Simulation summary

Crystal	Case	Method	Remark	Most negative thermodynamically stable charge state [e]
ferroelectric orthorhombic hafnia	Ta-for-Hf substitution (Ta_Hf)	HSE06	some electrons of Ta_Hf(-5) may be the host's own; Ta_Hf(-5) may not be converged; shallow levels aren't counted	-5